Task: estimate the OFR2 result for a neutral Zn vacancy defect (site 1 of 3) in CaZn$_{11}$ (I4$_{1}$/amd, #141) (24-atom cell).
Answer: average DOS within approximately ±0.4 eV of the Fermi level 0.230 states/eV per atom

Task: estimate the HSEsol result for the (11-20) NaGdSe$_{2}$ surface (R-3m, #166) (4.1 Å film).
Answer: theoretical band gap E$_{g}$ 3.4 eV

Task: estimate the r2SCAN+rVV10 result for the (001) CaMg$_{4}$Pd$_{2}$ surface (P4$_{2}$/mnm, #136) (11.0 Å film).
Answer: WF 3.8 eV

Q: What does PBEsol give for CuBiSF2 (Cmcm) (remark: without LO-TO splitting)?
A: The top zone-centre optical mode is 461 cm⁻¹.

Q: What does PBEsol give for a neutral Na-on-Ti antisite in NaTi2Cl6 (P-31m) (27-atom cell) (remark: doubtful: it relaxed to a cell whose proportions differ from the given one's by over 8%)?
A: The total magnetization of the cell is 6 μ_B and the largest local magnetic moment (spin contribution) is 1.068 μ_B.

Task: estimate the AM05 result for Bi substituting for Hf in Ca2HfO4 (Pbam) (1 in 4) (remark: doubtful).
Answer: total magnetization of the cell 0.500 μ_B and largest local magnetic moment (spin contribution) 0.099 μ_B

Q: What does vdW-DF-cx give for Ga substituting for Al in AgZn2AlTe4 (I-42m) (1 in 4)?
A: The theoretical largest energy gap near the Fermi level is 1.060 eV and the theoretical energy gap between occupied and unoccupied states is 1.060 eV.

Q: What does PBEsol give for the (110) MoRh$_{4}$ surface (I4/m, #87) (8.5 Å film)?
A: The WF is 4.6 eV.

Task: estimate the HSE06 result for the (11-20) surface of CsReF6 (R-3) (4.0 Å film).
Answer: electron affinity 5.0 eV

Q: What does MS-B86bl give for a (100) film of CaNiCN (about 9 Å thick (on the ordered crystal's own axes))?
A: The WF is 2.6 eV.

Task: estimate the PET-OMat-S (machine-learned potential) result for a neutral Ti-on-Nb antisite in TiNbRu2 (P4/mmm) (32-atom cell, from the pure elements).
Answer: E$_{f}$ -1.1 eV

Q: What does PBEsol give for Ta$_{3}$Ag$_{2}$ (Fmmm, #69) (remark: doubtful: it relaxed to a cell whose proportions differ from the given one's by over 8%)?
A: The theoretical band gap E$_{g}$ is 0.0 eV.

Task: estimate the SCAN+rVV10 result for Mg$_{2}$SbAsSe$_{6}$ (R3, #146).
Answer: optical transition energy (median) 4.519 eV

Q: What does r2SCAN give for a (0001) film of Mn$_{3}$Fe (about 12 Å thick ({0001} on the underlying hexagonal axes))?
A: The WF is 5.0 eV.

Task: estimate the PBEsol result for CoIrCu4In6 (C2/m, No. 12).
Answer: polycrystalline shear wave velocity 1.631 km s⁻¹ and Debye temperature derived from elastic moduli 218.0 K

Q: What does r2SCAN give for a (001) film of AgNiO$_{2}$ (about 7 Å thick (on the ordered crystal's own axes))?
A: The VBM depth below vacuum is 5.3 eV.

Task: estimate the HSEsol result for the (010) V$_{11}$Cr surface (Cmmm, #65) (18.8 Å film).
Answer: average DOS within approximately ±0.2 eV of the Fermi level 1.146 states/eV per atom

Task: estimate the r2SCAN result for BeZn3Se4 (P-43m).
Answer: theoretical largest energy gap near the Fermi level 2.478 eV and theoretical energy gap between occupied and unoccupied states 2.478 eV

Task: estimate the r2SCAN result for Sb at the As position (next to 6 Os and 3 Zr) in ZrOsAs (P31m, #157) (1 in 9) (remark: doubtful: the cells may differ in a second way, such as a distortion that only some of them made, so their differences needn't come from the stated change).
Answer: average DOS within approximately ±0.4 eV of the Fermi level 0.421 states/eV per atom

Q: What does HSE06 give for RuPt$_{2}$Al$_{4}$ (R-3m, #166)?
A: The average DOS within approximately ±0.2 eV of the Fermi level is 0.213 states/eV per atom.

Task: estimate the mBEEF result for CaBiSbO4 (Cm).
Answer: V/N 17 Å³/atom

Task: estimate the PBEsol result for a neutral As-on-Se antisite in La$_{4}$As$_{3}$Se (P2/c, #13) (32-atom cell, from the pure elements).
Answer: E$_{f}$ 1.2 eV

Task: estimate the r2SCAN result for neutral O at an interstitial site in TiTa$_{5}$C$_{3}$ (R3, #146) (36-atom cell).
Answer: maximum change in position of a host atom 0.112 Å

Q: What does HSE06 give for the (100) Ca$_{2}$MgAsSb surface (Cmc2$_{1}$, #36) (8.8 Å film)?
A: The average nearest-neighbor distance is 2.761 Å, the film thickness measured between the outermost atomic centers is 6.788 Å and the shortest interatomic distance is 2.567 Å.

Q: What does HSE06 give for P substituting for Mg in LiNbO3-type MgTiO3 (R3c) (1 in 8)?
A: The substitutional energy is 6.3 eV.

Q: What does HISS give for the (101) Zr$_{2}$Sn surface (I4/mcm, #140) (8.7 Å film)?
A: The theoretical band gap E$_{g}$ is 0.0 eV.

Task: estimate the HISS result for Hf$_{6}$RuIn$_{2}$ (P-62m, #189).
Answer: average DOS within approximately ±0.4 eV of the Fermi level 0.699 states/eV per atom

Task: estimate the mBEEF result for the (11-20) YTlGeBr$_{6}$ surface (P312, #149) (10.8 Å film) (remark: doubtful: it includes the strain energy of another functional's geometry).
Answer: surface formation energy 0.2 J m⁻²

Q: What does HSE06 give for the (0001) surface of Ba2Sr7 (P-3m1) (12.3 Å film)?
A: The WF is 2.5 eV.

Q: What does r2SCAN+D3(BJ) give for P at the Se position (site 2 of 2) in SeO$_{2}$ (Pmc2$_{1}$, #26) (1 in 8)?
A: The substitutional energy is -2.2 eV.

Task: estimate the r2SCAN result for a neutral Nb-on-W antisite (next to 4 V and 4 W) in NbVW$_{2}$ (F-43m, #216) (32-atom cell, from the pure elements).
Answer: E$_{f}$ 0.3 eV

Q: What does r2SCAN give for Au4Cu5Zn (C2/m)?
A: The shortest interatomic distance is 2.609 Å.